Q: What does r²SCAN+rVV10 give for an S atom (bonded to O and Si of the surface) of adsorbed atomic S on OH-terminated amorphous SiO₂ (4.1 OH nm⁻²) (areal coverage of 0.69 per square nanometer) (remark: one small patch, and a learned potential made the glass; the surface is metastable, as it has a lower form; a bond of the surface opens)?
A: The S(adsorbate)-O(surface) bond distance is 1.69 Å, the S(adsorbate)-Si(surface) bond distance is 2.15 Å and the height above the topmost non-hydrogen atom of the adsorbate-free surface is -0.9 Å.

Task: estimate the r²SCAN+rVV10 result for an S atom (bonded to O and 2 Cl) of intact adsorbed SOCl2 on Si(100)-p(2×2) (clean, buckled dimers) (areal coverage of 0.85 per square nanometer) (remark: at best metastable, as a reacted form is lower; a bond of the surface opens).
Answer: d(S–O) 1.62 Å, d_min(S–Cl) 2.41 Å, largest bond length d(S–Cl) 2.46 Å and height above the topmost non-hydrogen atom of the adsorbate-free surface 1.5 Å